Computed values

formula	space group	system	method	remark	electron effective mass [m_e]
BaLu2O6Sr2	I4/mmm	in the unit cell of BaSr2Sc2O6	DFT (LDA)	-	1.03
BiNaO6Ti2	Cmm2	in the unit cell of NaBiSn2O6	BLYP	doubtful	1.22
Cu4Zn2SiGeS8	C2	+3% uniaxial strain along [010]	DFT-PBEsol	-	0.19
C16H10ZnN4O2	P-1	-	rVV10	doubtful	5.00
C2Mg	P4_2/mnm	under biaxial strain of +3% in the (100) plane	DFT (r2SCAN)	-	0.45
CS2	P42/mnm	-	LAK	doubtful	1.11
tetragonal pentaerythritol (C5H12O4)	-	pressure: 4 GPa	r²SCAN+D3(BJ)	-	0.80
AgFPbSe	P4/nmm	under biaxial strain of -1% in the (001) plane	DFT-PBEsol	doubtful: two programs disagree under PBEsol	0.67
orthorhombic HgO	-	-	GLLB-SC	-	1.64
Cu3Se2Te2V	R3m	-	DFT-PBEsol	-	1.47
InN4Sc3	Imm2	in the unit cell of GaSc3N4	DFT-PBEsol	-	0.57
AlAuGeSe4	I-4	-	DFT (r2SCAN)	-	0.16